Computed values

## amorphous oxide of Ga and Zn in the atomic ratio 1:5, Zn atom (bonded to 4 O; 3.33 Å from the defect) at interstitial H (charge +1; as a hydroxyl; nearest metals Zn at 2.3 Å, Zn at 2.3 Å, Zn at 2.5 Å, Zn at 2.6 Å and Zn at 2.6 Å)
HSE06 on r2SCAN geometries results
remark: such values missed their lab check; a learned potential made the glass
quadrupole coupling C_Q of ⁶⁷Zn: 24.4 MHz

## amorphous Ga-Zn oxide (Ga:Zn = 1:2), Zn atom (bonded to 4 O; 2.46 Å from the defect) at interstitial H (charge +1; as a hydroxyl; nearest metals Zn at 2.5 Å, Zn at 2.5 Å, Zn at 2.5 Å, Zn at 2.8 Å and Zn at 2.8 Å)
r²SCAN results
remark: such values missed their lab check; a learned potential made the glass; the sign means little, as η is near 1
quadrupole coupling C_Q of ⁶⁷Zn: -18.8 MHz
field-gradient asymmetry η: 0.93

## amorphous oxide of In and Zn in the atomic ratio 1:5, Zn atom (bonded to 4 O; 2.54 Å from the defect) at interstitial H (charge -1; as a hydroxyl; nearest metals Zn at 2.4 Å, Zn at 2.5 Å, Zn at 2.7 Å, Zn at 2.8 Å and In at 2.8 Å)
r²SCAN results
remark: such values missed their lab check; a learned potential made the glass; it may ionize in a larger cell; metals trap two of the electrons, and in HSE06 such forms are almost never as stable as charge +1; includes a lasting rearrangement of the glass
quadrupole coupling C_Q of ⁶⁷Zn: 32.7 MHz
field-gradient asymmetry η: 0.20